DFT results

formula & symmetry & functional & largest atomic moment [μB] & magnetisation [T] & size of the spin polarisation at Fermi level [%] & lead of parallel spins over the best other order [meV per magnetic atom] \\
\hline
Mn$_{3}$AsH & P4/mmm & DFT (r2SCAN) & 3.32 & 0.59 & 41 & -140 \\
NaEu$_{2}$S$_{3}$ & Immm & DFT (r2SCAN) & 6.49 & 1.04 & 100 & 8 \\